Computed values

| Formula | Symmetry | Case | Theory | Remark | Result |
|---|---|---|---|---|---|
| HfZrO4 (hafnium zirconium oxide) | Pc, #7 | Sr_Hf–La_Zr pair, an ordered alloy, in its lowest form at each charge | r²SCAN | not checked against measurements | (0/−1) level relative to the valence band maximum 0.17 eV; d(ET − EV)/dp, 0/-1 level 2 meV/GPa; pressure coefficient of EC − ε(0/-1) 11 meV/GPa |
| rutile GeO2 | P42/mnm | Hg on Ge's site, net spin 2 μB at charge 0 and 1 μB at charge -1 | HSE | - | (0/−1) level relative to the valence band maximum 1.67 eV; (0/−1) level's depth below the conduction band minimum 2.11 eV |
| zircon (ZrSiO4) | - | N_O, net spin 1 μB at charge +2 and 0 μB at charge +1, in a metastable form at charge +1 | DD-r2SCAN | one charge is never the lowest (negative U); the same atoms are lower as another defect | (+2/+1) level relative to the valence band maximum 2.22 eV; (+2/+1) level's depth below the conduction band minimum 5.46 eV |
| luzonite-type AlGa3As4 | - | Pd_Al, an ordered alloy | HSE | less sure for a partly filled d or f shell | (+1/0) level relative to the valence band maximum 0.23 eV; (+1/0) level's depth below the conduction band minimum 1.45 eV; (0/−1) level relative to the valence band maximum 0.70 eV; (0/−1) level's depth below the conduction band minimum 0.98 eV; (−1/−2) level relative to the valence band maximum 1.23 eV; (−1/−2) level's depth below the conduction band minimum 0.44 eV |
| InGaZnO4 | P2/m | Si on Ga's site next to a vacancy of Ga, with its cations ordered, net spin 1 μB at charge +1 and 0 μB at charge 0 | DD-r2SCAN | one charge is never the lowest (negative U) | (+1/0) level relative to the valence band maximum 2.19 eV; (+1/0) level's depth below the conduction band minimum 1.90 eV |
| Zn4SeS3 | P-43m, #215 | N_S, an ordered alloy | DD-RSH-CAM | a charge may not be stable; this method missed its lab check | (+3/+2) level relative to the valence band maximum 0.08 eV; (+3/+2) level's depth below the conduction band minimum 3.62 eV; (+2/+1) level relative to the valence band maximum 0.25 eV; (+2/+1) level's depth below the conduction band minimum 3.45 eV |
| interstitial Ag in amorphous In2O3 | - | mean over cells' lowest sites | PBEsol on r2SCAN geometries | not checked against measurements; a learned potential made the glass | (+2/+1) level relative to the valence band maximum 0.34 eV |
| Al substituting for Sn in free-standing monolayer SnO | - | - | HSE | the same atoms are lower as another defect; such values missed their lab check | (0/−1) level relative to the valence band maximum 2.77 eV; (0/−1) level's depth below the conduction band minimum 1.22 eV; position of the 0/-1 defect transition level relative to E_vac -3.33 eV |
| diamond cubic Si | Fd-3m, #227 | Si_i–Sb_Si pair, net spin 1 μB at charge +2 and 0 μB at charge +1 | r²SCAN | it has rearranged away from the named sites; the pair isn't bound at some charges; this method missed its lab check | (+2/+1) level relative to the valence band maximum 0.04 eV; (+2/+1) level's depth below the conduction band minimum 0.73 eV |
| MgZnSe2 | P-4m2 | interstitial Fe, an ordered alloy | HSE | a lower state may be missing; less sure for a partly filled d or f shell; the host's gap may be too narrow; this method missed its lab check | (+2/+1) level relative to the valence band maximum 1.39 eV; (+2/+1) level's depth below the conduction band minimum 1.55 eV |
| wurtzite GaN | P63mc | Mg on Ga's site next to a vacancy of N, net spin 1 μB at charge +1 and 0 μB at charge 0 | DD-r2SCAN | one charge is never the lowest (negative U) | (+1/0) level relative to the valence band maximum 1.06 eV; (+1/0) level's depth below the conduction band minimum 2.63 eV |
| Si on S's site in free-standing monolayer 1T-ZrS2 | - | - | dielectric-dependent range-separated hybrid r2SCAN | such values missed their lab check | (0/−2) level relative to the valence band maximum 2.25 eV; (0/−2) level's depth below the conduction band minimum 0.60 eV; position of the 0/-2 defect transition level relative to E_vac -5.25 eV |